We ran rSCAN on AuBr3Cs4 (space group No. 65) (remark: doubtful: it includes the strain energy of another functional's geometry) and found that its E_form is -1.62 eV/atom.
When Zr2Pd2AlSb (space group I-42d) is calculated with DFT (LDA) (remark: doubtful: it includes the strain energy of another functional's geometry), the E_form is -0.81 eV/atom.
We ran MACE-MPA-0 (machine-learned potential) on FeNi10Pt (space group No. 12) and found that its E_form is -0.04 eV/atom.
We ran hybrid DFT (HSE06) on BiGa4P2Sb (space group No. 115) and found that its E_form is -0.23 eV/atom.
When KInS2 (space group R-3m) is calculated with SOGGA, the E_form is -0.91 eV/atom.
When Cd3MnSe4 (space group No. 111) is calculated with hybrid DFT (HSE06), the E_form is -0.84 eV/atom.
When ordered Pd5Zn0.5Cd0.5 (space group No. 12) is calculated with DFT (r2SCAN), the E_form is -0.22 eV/atom.
We ran DFT (r2SCAN) on Nb2Ge (space group P4/nmm) and found that its E_form is -0.43 eV/atom.